Computed values

Compound; Symmetry; Case; Method; Remark; Result
O vacancy filled by one H in amorphous Ga₂O₃; -; +1 charge state, H–Ga bond length 1.59 Å, shortest H···O distance 2.46 Å; r²SCAN; "a learned potential made the glass; this method's wavenumbers just missed their lab check"; "highest harmonic wavenumber of H 1722 cm-1; Bader charge of H -0.45 e"
indium gallium zinc oxide; P2/m; N substitutional on O, no cation disorder, lowest-energy defect geometry at each charge; r²SCAN; "the supercell may bias an open shell's anisotropy; not checked against measurements"; "slope of the formation energy with tensile biaxial strain in the (001) plane (charge 0) 3 meV/%; slope of the formation energy with tensile strain under uniaxial stress along [100] (charge 0) 4 meV/%"
fluorinated m-HfO₂(1̄11) slab with 18.3 F atoms per nm² of surface; -; "O atom (bonded to H and C, and to Hf of the surface; donating an H bond to F) of intact adsorbed MeOH, surface coverage 0.76 nm⁻²"; r2SCAN ΔSCF on r2SCAN+rVV10 geometries; "its lab check passed, but had no case like this; the surface is metastable, as it has a lower form; a bond of the surface opens"; "core-level O 1s binding energy (from the vacuum level of the adsorbate-free surface, calibrated to one measured line) 540.07 eV; core-level O 1s binding-energy shift (relative to the substrate's own line) 2.23 eV; initial-state part of the O 1s shift (relative to the substrate's own line) 0.74 eV; final-state (screening) part of the O 1s shift (relative to the substrate's own line) 1.49 eV"
Σ3 (11-1)/(-1-15)[1-10] asymmetric tilt grain boundary in rock-salt TiC; -; -; r2SCAN + Landauer transport; "this method missed its lab check on pure metals' clean boundaries; may not be converged"; "specific resistance 30.7 fΩ m²; mean electron reflection probability (incident from the (11-1) grain) 91.1 %; mean electron reflection probability (incident from the (-1-15) grain) 90.6 %; Landauer conductance per area 0.02956 ×10¹⁵ S/m²"
transition state of the gas-phase abstraction Rh(EtCp)(chd) + H → Rh(cyclo[C(CH2CH2)CHCHCHCH])(chd) + H2; -; "doublet path; chd: 1,3-cyclohexadiene"; ωB97X-D3(BJ); -; "C-H distance (breaking bond) 1.39 Å; C-H Mayer bond order (breaking bond) 0.44; H-H distance (forming bond) 0.93 Å; H-H Mayer bond order (forming bond) 0.55"
gallium mononitride; -; native N interstitial adjacent to a native N interstitial, ground-state configuration in each charge state; r²SCAN; not checked against measurements; "transition level above valence band (+2/+1) 1.28 eV; pressure coefficient of the transition level's height above the valence band (+2/+1) -9 meV/GPa; pressure coefficient of the transition level's depth below the conduction band (+2/+1) 45 meV/GPa"
gaseous TaCl4(NHMe); -; name: tetrachloro(methylamido)tantalum; PBE0-D3(BJ)//ωB97X-D3(BJ); not checked against measurements; "vertical ionization energy 9.83 eV; adiabatic ionization energy 8.75 eV; vertical electron affinity 1.85 eV; adiabatic electron affinity 2.08 eV; anion vertical detachment energy 2.39 eV"
bare (100) face of MgO; -; "O atom (bonded to Mo, and to Mg of the surface; O-Mo 1.71 Å, O-surface Mg 2.18 Å) of intact adsorbed MoO2Cl2, surface coverage 0.71 nm⁻²"; r2SCAN ΔSCF on r2SCAN+rVV10 geometries; "its lab check passed, but had no case like this; a bond of the surface opens; less sure, as electrons probably drifted into a level that the hole pulls down"; "core-level O 1s binding energy (from the vacuum level of the adsorbate-free surface, calibrated to one measured line) 535.78 eV; core-level O 1s binding-energy shift (relative to the substrate's own line) 1.91 eV; final-state (screening) part of the O 1s shift (relative to the substrate's own line) -0.96 eV"
MeCHO adsorbed on amorphous SiO2 with 4.1 F per nm²; -; coverage 0.69 per nm², intact; RPBE-D3//r2SCAN+rVV10; "not checked against measurements; one small patch, and a learned potential made the glass; the surface is metastable, as it has a lower form; at best metastable, as a reacted form is lower in r2SCAN+rVV10"; adsorption energy (negative if bound) -0.33 eV
gaseous AlMe2(OSiH3)⁺; -; doublet, cation of: dimethyl(siloxo)aluminium; ωB97X-D3(BJ); -; "shortest Al-C distance (center to ligand) 1.933 Å; longest Al-C distance (center to ligand) 2.189 Å; Al-O distance 1.632 Å; C-Al-C angle 104 degrees; smallest C-Al-O angle 110 degrees; largest C-Al-O angle 146 degrees"
reaction SnS₂(g) → SnS(g) + S(g); -; -; CCSD(T)//ωB97X-D3(BJ); not checked against measurements; bond dissociation energy at 0 K 2.28 eV
amorphous mixed oxide of indium, gallium and zinc in the atomic proportions 2:1:2; -; "Zn atom (bonded to 5 O; to 4 O without the defect; 1.92 Å from the defect) at an O vacancy (charge +2; the missing O was bonded to 2 In, 1 Ga and 1 Zn; nearest metals Zn at 1.9 Å, Ga at 2.0 Å, In at 2.4 Å, In at 2.6 Å and Ga at 3.3 Å)"; HSE06 on r2SCAN geometries; "such values missed their lab check; a learned potential made the glass"; quadrupole coupling C_Q of ⁶⁷Zn -4.5 MHz
Cu; Fm-3m; interstitial He at the extrinsic stacking fault on (111); r²SCAN; not checked against measurements; segregation energy (on the lowest site in the fault, negative if bound) -0.055 eV
diffusion of the Si vacancy along the coincidence interface of tetragonal WSi2(110) with N-terminated TiN(111); -; 4:9 coincidence cell, rotation angle 0.2°, TiN strained by 1.2% and 0.4%; r²SCAN; "this method missed its lab check; an idealized interface"; "migration barrier (along [-111]) 1.21 eV; migration barrier (in the plane, perpendicular to [-111]) 1.21 eV; migration barrier in the easiest direction minus the bulk's 0.53 eV; migration barrier in the easiest direction minus the bulk's, plus the segregation energy -0.74 eV"
Si–H oxidation in Si(SiH₃)₂F–H (Si cluster model) by H₂O₂(aq); -; 3 additional explicit water molecules, 1 M etchant, stepwise oxidation; LC-ωPBE-D3(BJ)/SMD//B3LYP-D4; this method missed its lab check; "Gibbs energy of the reactant complex relative to the separated reactants (25 °C) 22.8 kJ/mol; Gibbs energy of the intermediate relative to the separated reactants (adduct, 25 °C) 39.6 kJ/mol; Gibbs energy of the second transition state relative to the separated reactants (H-O forms, Si-H breaks and O-O breaks, 25 °C) 123.1 kJ/mol; Gibbs energy of the product complex relative to the separated reactants (25 °C) -420.4 kJ/mol"
two-atom system of uncharged Xe and Au in free space; -; spin treatment: unrestricted, state: lowest found; scalar-relativistic r2SCAN; -; "net number of unpaired spins (1 Å apart) 1; net number of unpaired spins (1.1 Å apart) 1; net number of unpaired spins (1.2 Å apart) 1; net number of unpaired spins (1.3 Å apart) 1; net number of unpaired spins (1.4 Å apart) 1; net number of unpaired spins (1.5 Å apart) 1"
EtCpH on Mo(110); -; EtCpH: 1-ethylcyclopentadiene; detailed balance with unit sticking on RPBE//rev-vdW-DF2; the same calculation in rev-vdW-DF2 missed its lab check on binding energies; "log10 of the desorption rate constant in s⁻¹ (200 °C) 10.1; log10 of the desorption rate constant in s⁻¹ (300 °C) 11.7; log10 of the desorption rate constant in s⁻¹ (400 °C) 12.7"
the aqueous conversion of [Ba(OH)(H2O)7]⁺ (distorted dodecahedral, singlet) to [Ba(OH)(H2O)6]⁺ (capped octahedral, singlet); -; balanced by liquid water; PBE0-D3(BJ)/SMD//B3LYP-D4 with no outer waters; not checked against measurements; standard Gibbs energy change at 25 °C -0.2 kJ/mol
β-MoSi2; P6222; interstitial P, in the growth that favours it most, with chemical potentials relative to the elements of -0.27 eV for P; r2SCAN with HSE06 band edges + a hydrogenic model with r2SCAN's band mass; "an unsure finite-size correction; a lower state may be missing; not checked against measurements"; formation energy with Fermi level at valence band top (charge 0) 7.68 eV
V_O in a-Ga-Zn-O (Ga:Zn = 1:2); -; -; r²SCAN; "a learned potential made the glass; not checked against measurements; the RPA puts such levels lower in energy"; standard deviation over samples of the transition level (+2/0, between each charge's most stable site) 0.17 eV
a-Si₃N₄ with 4.3 NH₂/nm² and 4.3 NH/nm²; -; "reaction N-H* + Hf(NMe2)4 → N-Hf(NMe2)3* + HNMe2 (Hf(NMe2)4 = tetrakis(dimethylamido)hafnium) at a full inhibitor layer of CF3COOH (bound by CF3COOH + NH2* → C2O2F3* + NH3; 3.4 per nm²), 1.16 nm² supercell, gas pressure 10 Pa"; transition-state theory on optB88-vdW//r2SCAN+rVV10; "not checked against measurements; its edge-sharing tetrahedra may be unusually reactive; one patch of a glass that a learned potential made; the slab has a lower form; with estimated vibrations"; "Arrhenius activation energy of the reaction from the adsorbed state (250 °C) 1.45 eV; log10 of the rate constant of the reaction from the adsorbed state in s⁻¹ (250 °C) -4.7; log10 of the reaction probability per collision (250 °C) -14.6"
substitutional O atom in the top layer of Rh(111); -; O does not stay on-site when relaxed; RPBE on rescaled rev-vdW-DF2 geometries; the same calculation in rev-vdW-DF2 missed its lab check on pure metals; "substitution energy (O taken from gaseous H2O minus H2, Rh returned to solid Rh) 1.83 eV; segregation energy (from the like site 4.3 Å deep, negative if this site is favored) -2.10 eV"
a-SiC:H (42 at.% H, Si₄₀C₄₄H₆₀); -; reaction Si-C + NH3 → Si-NH2 + H-C of one molecule with one Si-C bond, at one 1.92 Å bond picked for a low transition state, with the attacked Si bonded to 1 H and 3 C, and the leaving C to 4 Si at angles of 82°, 110° and 130° to the bond, before the molecule comes; r2SCAN+rVV10; the glass is a bond-switching model; "Bader charge of the attacked Si 2.71 e; Bader charge of the leaving C -2.68 e"
the gas-phase reaction CH3CH2I → C2H4 + HI; -; -; r2SCAN+rVV10//PBE0-D3(BJ); the same calculation in ωB97M-V missed its lab check on main-group barriers; activation enthalpy at 298 K (one step) 198.7 kJ/mol